PBE0-D3(BJ) run on gas-phase reaction SiF(OH)3 → Si(OH)3 + F finished: interatomic distance from silicon to the fluorine atom of the leaving ligand in the reactant = 1.584 Å, total Wiberg-Mayer bond index to the leaving ligand = 0.65, k_rel (relaxed force constant) of the bond undergoing dissociation = 547 N/m, Bader fragment charge of the leaving ligand before dissociation = -0.86 e, electronic dissociation energy to unrelaxed fragments = 671 kJ/mol
PBE0-D3(BJ) run on gas-phase reaction SiF3(NMe2) → SiF2(NMe2) + F finished: interatomic distance from silicon to the fluorine atom of the leaving ligand in the reactant = 1.581 Å, total Wiberg-Mayer bond index to the leaving ligand = 0.67, k_rel (relaxed force constant) of the bond undergoing dissociation = 559 N/m, Bader fragment charge of the leaving ligand before dissociation = -0.85 e, electronic dissociation energy to unrelaxed fragments = 663 kJ/mol